DFT results

At the r²SCAN with semicore states level, an O atom (bonded to 5 In at 2.17 to 2.53 Å) in amorphous-phase In$_{2}$O$_{3}$ (sample 4, generated by quenching, no defect introduced) (remark: such values missed their lab check; a learned potential made the glass) shows a ¹⁷O NMR quadrupolar coupling parameter C_Q of 2.21 MHz.

At the HSE06 on r²SCAN geometries level, an O atom (bonded to 1 In, 1 Ga and 1 Zn at 1.83 to 2.03 Å) in amorphous In-Ga-Zn-O (In:Ga:Zn = 4:2:3) (sample 4, generated by quenching, no defect introduced) (remark: such values missed their lab check; a learned potential made the glass) shows a ¹⁷O NMR quadrupolar coupling parameter C_Q of 4.29 MHz.

According to LAK on r²SCAN geometries, an O atom (bonded to 1 In, 1 Ga and 2 Zn; 3.21 Å from the defect) at an O vacancy holding one H (charge +1; as H on metal; the missing O was bonded to 2 In and 1 Ga; nearest metals In at 2.0 Å, In at 2.2 Å, Ga at 2.9 Å, Ga at 3.1 Å and Zn at 3.2 Å) in amorphous InGaZnO4 of low density (5.53 g/cm³) (remark: such values missed their lab check; a learned potential made the glass) has a ¹⁷O NMR quadrupolar coupling parameter C_Q of -2.47 MHz.

According to HSE06 on r²SCAN geometries, an O atom (bonded to 2 Ga; 3.14 Å from the defect) at an O vacancy holding one H (charge -1; as H on metal; the missing O was bonded to 3 Ga; nearest metals Ga at 1.5 Å, Ga at 1.7 Å, Ga at 1.9 Å, Ga at 3.3 Å and Ga at 3.5 Å) in amorphous Ga-Zn oxide (Ga:Zn = 5:1) (remark: such values missed their lab check; a learned potential made the glass; metals trap two of the electrons, and in HSE06 such forms are almost never as stable as charge +1; the sign means little, as η is near 1) has a ¹⁷O NMR quadrupolar coupling parameter C_Q of -5.29 MHz.

According to r²SCAN, an O atom (bonded to 4 In; 3.05 Å from the defect) at interstitial H (charge -1; as a hydroxyl; nearest metals Ga at 2.4 Å, In at 2.7 Å, In at 2.8 Å, In at 2.8 Å and In at 3.2 Å) in amorphous In-Ga oxide (In:Ga = 2:1) (remark: such values missed their lab check; a learned potential made the glass; it may ionize in a larger cell; metals trap two of the electrons, and in HSE06 such forms are almost never as stable as charge +1) has a ¹⁷O NMR quadrupolar coupling parameter C_Q of 2.91 MHz and a η (EFG) of 0.60.

At the HSE06 on r²SCAN geometries level, an O atom (bonded to 4 In at 2.10 to 2.50 Å) in amorphous InZnO_x (In/Zn = 5/1) (sample 1, generated by quenching, no defect introduced) (remark: such values missed their lab check; a learned potential made the glass) shows a ¹⁷O NMR quadrupolar coupling parameter C_Q of 3.02 MHz.

According to r²SCAN, an O atom (bonded to 2 In and 1 Ga at 1.86 to 2.15 Å) in amorphous In-Ga-Zn-O (In:Ga:Zn = 1:4:1) (sample 1, generated by quenching, no defect introduced) (remark: such values missed their lab check; a learned potential made the glass) has a ¹⁷O NMR quadrupolar coupling parameter C_Q of 5.09 MHz and a η (EFG) of 0.12.

At the r²SCAN with semicore states level, an O atom (bonded to 2 In and 2 Ga at 1.90 to 2.27 Å) in amorphous InGaO_x (In/Ga = 1/2) (sample 2, generated by quenching, no defect introduced) (remark: such values missed their lab check; a learned potential made the glass) shows a ¹⁷O NMR quadrupolar coupling parameter C_Q of -2.55 MHz.

According to r²SCAN, an O atom (bonded to 1 In, 1 Ga and 2 Zn at 1.87 to 2.17 Å) in amorphous In-Ga-Zn-O (In:Ga:Zn = 1:1:4) (sample 2, generated by quenching, no defect introduced) (remark: such values missed their lab check; a learned potential made the glass) has a ¹⁷O NMR quadrupolar coupling parameter C_Q of 2.24 MHz and a η (EFG) of 0.46.

According to HSE06 on r²SCAN geometries, an O atom (bonded to 1 In and 2 Ga; 3.34 Å from the defect) at interstitial H (charge -1; as a hydroxyl; nearest metals Ga at 2.3 Å, In at 2.5 Å, In at 2.8 Å, In at 3.1 Å and In at 3.4 Å) in amorphous In-Ga oxide (In:Ga = 1:1) (remark: such values missed their lab check; a learned potential made the glass; metals trap two of the electrons, and in HSE06 such forms are almost never as stable as charge +1; includes a lasting rearrangement of the glass) has a ¹⁷O NMR quadrupolar coupling parameter C_Q of 6.18 MHz.

At the LAK on r²SCAN geometries level, an O atom (bonded to 4 In; 3.34 Å from the defect) at interstitial H (charge -1; as H on metal; nearest metals Zn at 1.6 Å, In at 2.1 Å, Ga at 2.7 Å, In at 2.8 Å and In at 3.3 Å) in amorphous In-Ga-Zn-O (In:Ga:Zn = 2:2:1) (remark: such values missed their lab check; a learned potential made the glass; usually not the lowest form at this charge; includes a lasting rearrangement of the glass) shows a ¹⁷O NMR quadrupolar coupling parameter C_Q of -2.40 MHz.

According to LAK on r²SCAN geometries, an O atom (bonded to 1 Ga and 2 Zn at 1.81 to 1.95 Å) (the higher in coupling of 2 such) in amorphous GaZnO_x (Ga/Zn = 1/2) (sample 1, generated by quenching, no defect introduced) (remark: such values missed their lab check; a learned potential made the glass) has a ¹⁷O NMR quadrupolar coupling parameter C_Q of 4.38 MHz.

At the LAK on r²SCAN geometries level, an O atom (bonded to 4 Zn; 2.67 Å from the defect) at an O vacancy holding one H (charge +1; as H on metal; the missing O was bonded to 2 In and 2 Zn; nearest metals Zn at 1.8 Å, In at 2.2 Å, In at 2.4 Å, Zn at 2.6 Å and Zn at 3.0 Å) in amorphous InZnO_x (In/Zn = 1/3) (remark: such values missed their lab check; a learned potential made the glass) shows a ¹⁷O NMR quadrupolar coupling parameter C_Q of -2.57 MHz.

At the r²SCAN level, an O atom (bonded to 1 In, 1 Ga and 2 Zn at 1.87 to 2.36 Å) in amorphous In-Ga-Zn oxide (In:Ga:Zn = 1:2:1) (defect-free, quenched sample 2) (remark: such values missed their lab check; a learned potential made the glass) shows a ¹⁷O NMR quadrupolar coupling parameter C_Q of -2.49 MHz and a η (EFG) of 0.84.

At the r²SCAN level, an O atom (bonded to 3 In and 1 Zn; 3.13 Å from the defect) at an O vacancy holding one H (charge +1; as H on metal; the missing O was bonded to 2 In and 2 Zn; nearest metals Zn at 2.0 Å, In at 2.2 Å, In at 2.2 Å, Zn at 2.5 Å and Zn at 3.5 Å) in amorphous In-Ga-Zn-O (In:Ga:Zn = 2:1:1) (remark: such values missed their lab check; a learned potential made the glass) shows a ¹⁷O NMR quadrupolar coupling parameter C_Q of 1.41 MHz and a η (EFG) of 0.09.

At the r²SCAN level, an O atom (bonded to 2 In and 2 Zn; to 2 In and 1 Zn without the defect; 3.25 Å from the defect) at an O vacancy holding one H (charge -1; as H on metal; the missing O was bonded to 2 In and 1 Zn; nearest metals In at 1.6 Å, In at 2.1 Å, In at 2.2 Å, Zn at 2.6 Å and Zn at 3.1 Å) in amorphous In-Ga-Zn-O (In:Ga:Zn = 3:1:1) (remark: such values missed their lab check; a learned potential made the glass; it may ionize in a larger cell; metals trap two of the electrons, and in HSE06 such forms are almost never as stable as charge +1) shows a ¹⁷O NMR quadrupolar coupling parameter C_Q of 2.22 MHz and a η (EFG) of 0.35.

According to LAK on r²SCAN geometries, an O atom (bonded to 3 Ga at 1.81 to 1.88 Å) in amorphous-phase Ga$_{2}$O$_{3}$ (sample 1, generated by quenching, no defect introduced) (remark: such values missed their lab check; a learned potential made the glass) has a ¹⁷O NMR quadrupolar coupling parameter C_Q of 4.60 MHz.

According to r²SCAN with semicore states, an O atom (bonded to 4 In at 2.08 to 2.31 Å) (the lower in coupling of 2 such) in amorphous In-Ga-Zn-O (In:Ga:Zn = 5:1:3) (sample 3, generated by quenching, no defect introduced) (remark: such values missed their lab check; a learned potential made the glass; the sign means little, as η is near 1) has a ¹⁷O NMR quadrupolar coupling parameter C_Q of 2.47 MHz.

According to r²SCAN, an O atom (bonded to 2 Ga and 1 Zn; to 1 In, 2 Ga and 1 Zn without the defect; 1.92 Å from the defect) at an O vacancy (charge 0; the missing O was bonded to 1 In and 3 Ga; nearest metals In at 1.8 Å, Ga at 2.0 Å, Ga at 2.3 Å, Ga at 2.3 Å and Zn at 3.5 Å) in amorphous In-Ga-Zn-O (In:Ga:Zn = 2:3:1) (remark: such values missed their lab check; a learned potential made the glass) has a ¹⁷O NMR quadrupolar coupling parameter C_Q of 5.00 MHz and a η (EFG) of 0.46.

At the r²SCAN level, an O atom (bonded to 1 In, 1 Ga and 2 Zn; 2.74 Å from the defect) at interstitial H (charge -1; as a hydroxyl; nearest metals Ga at 2.4 Å, Ga at 2.4 Å, In at 2.6 Å, In at 2.6 Å and Ga at 3.0 Å) in amorphous In-Ga-Zn oxide (In:Ga:Zn = 1:3:2) (remark: such values missed their lab check; a learned potential made the glass; it may ionize in a larger cell; metals trap two of the electrons, and in HSE06 such forms are almost never as stable as charge +1) shows a ¹⁷O NMR quadrupolar coupling parameter C_Q of -3.13 MHz and a η (EFG) of 0.59.

According to LAK on r²SCAN geometries, an O atom (bonded to 1 In, 1 Ga and 1 Zn; 3.16 Å from the defect) at an O vacancy (charge +2; the missing O was bonded to 2 In and 1 Ga; nearest metals In at 2.2 Å, Ga at 2.5 Å, Zn at 3.2 Å, Zn at 3.3 Å and In at 3.3 Å) in amorphous In-Ga-Zn-O (In:Ga:Zn = 5:1:6) (remark: such values missed their lab check; a learned potential made the glass; includes a lasting rearrangement of the glass) has a ¹⁷O NMR quadrupolar coupling parameter C_Q of 3.97 MHz.

At the r²SCAN with semicore states level, an O atom (bonded to 1 In and 2 Ga at 1.84 to 2.13 Å) in amorphous In-Ga-Zn-O (In:Ga:Zn = 3:2:1) (sample 2, generated by quenching, no defect introduced) (remark: such values missed their lab check; a learned potential made the glass) shows a ¹⁷O NMR quadrupolar coupling parameter C_Q of -4.62 MHz.

At the HSE06 on r²SCAN geometries level, an O atom (bonded to 2 In, 1 Ga and 1 Zn; 2.74 Å from the defect) at an O vacancy (charge 0; the missing O was bonded to 2 In and 1 Ga; nearest metals In at 1.5 Å, In at 1.6 Å, Ga at 2.9 Å, Ga at 3.1 Å and In at 3.4 Å) in amorphous In-Ga-Zn oxide (In:Ga:Zn = 3:1:2) (remark: such values missed their lab check; a learned potential made the glass; it may ionize in a larger cell; includes a lasting rearrangement of the glass) shows a ¹⁷O NMR quadrupolar coupling parameter C_Q of 2.95 MHz.

According to HSE06 on r²SCAN geometries, an O atom (bonded to 3 In; to 3 In and 1 Zn without the defect; 3.25 Å from the defect) at interstitial H (charge +1; as a hydroxyl; nearest metals Zn at 2.5 Å, Zn at 2.6 Å, In at 2.7 Å, In at 2.8 Å and Ga at 2.9 Å) in amorphous In-Ga-Zn oxide (In:Ga:Zn = 1:1:2) (remark: such values missed their lab check; a learned potential made the glass; includes a lasting rearrangement of the glass) has a ¹⁷O NMR quadrupolar coupling parameter C_Q of 4.17 MHz.

At the LAK on r²SCAN geometries level, an O atom (bonded to 2 Ga and 1 Zn; 3.82 Å from the defect) at interstitial H (charge -1; as a hydroxyl; nearest metals Ga at 2.4 Å, Zn at 2.4 Å, Ga at 2.7 Å, Ga at 2.8 Å and Ga at 2.8 Å) in amorphous GaZnO_x (Ga/Zn = 1/1) (remark: such values missed their lab check; a learned potential made the glass; metals trap two of the electrons, and in HSE06 such forms are almost never as stable as charge +1; includes a lasting rearrangement of the glass) shows a ¹⁷O NMR quadrupolar coupling parameter C_Q of 3.69 MHz.

According to LAK on r²SCAN geometries, an O atom (bonded to 1 Ga and 3 Zn; 3.69 Å from the defect) at an O vacancy holding one H (charge +1; as H on metal; the missing O was bonded to 4 Zn; nearest metals Zn at 1.8 Å, Zn at 1.9 Å, Zn at 1.9 Å, Zn at 2.7 Å and Ga at 3.8 Å) in amorphous GaZnO_x (Ga/Zn = 1/5) (remark: such values missed their lab check; a learned potential made the glass) has a ¹⁷O NMR quadrupolar coupling parameter C_Q of -2.43 MHz.

According to LAK on r²SCAN geometries, an O atom (bonded to 3 In and 1 Zn at 2.10 to 2.28 Å) (the higher in coupling of 2 such) in amorphous InZnO_x (In/Zn = 1/1) (sample 1, generated by quenching, no defect introduced) (remark: such values missed their lab check; a learned potential made the glass) has a ¹⁷O NMR quadrupolar coupling parameter C_Q of -2.00 MHz.

According to LAK on r²SCAN geometries, an O atom (bonded to 2 In and 3 Zn at 2.09 to 2.37 Å) in amorphous InZnO_x (In/Zn = 2/1) (sample 1, generated by quenching, no defect introduced) (remark: such values missed their lab check; a learned potential made the glass) has a ¹⁷O NMR quadrupolar coupling parameter C_Q of -1.19 MHz.

At the LAK on r²SCAN geometries level, an O atom (bonded to 3 In and 1 Ga; 3.72 Å from the defect) at an O vacancy (charge 0; the missing O was bonded to 3 In and 1 Zn; nearest metals In at 1.7 Å, In at 2.1 Å, Zn at 2.3 Å, In at 2.4 Å and Zn at 3.3 Å) in amorphous In-Ga-Zn-O (In:Ga:Zn = 4:1:1) (remark: such values missed their lab check; a learned potential made the glass; it may ionize in a larger cell) shows a ¹⁷O NMR quadrupolar coupling parameter C_Q of 1.91 MHz.